Simulation summary

| Crystal | Symmetry | Theory | Remark | Energy of mixing from CsTl2NbTe4 and CsIn2NbTe4 in the I-42m structure [meV/atom] |
|---|---|---|---|---|
| CsTlInNbTe4 | I222, #23 | DFT-HSE06 | doubtful: it includes the strain energy of another functional's geometry | -1.972 |